First-principles data

We ran r²SCAN on Au4AgLa (#216) and found that its unscreened plasma energy of free electrons is 3.60 eV, its lowest plasmon is 9.31 eV, its plasmonic quality −ε1/ε2 at 633 nm is 0.22, its sunlight absorbed by an opaque piece is 39 %, its daylight through a 10 nm film is 30 % and its mean interband ε2 from 800 to 2500 nm is 39.